EuPd4B4 (space group No. 86) by PBE+U => unit-cell edge length a 7.786 angstrom, c-axis length 4.045 angstrom
InPbS (space group R-3m), at 3 GPa by rev-vdW-DF2 => theoretical electronic band gap 0.0 eV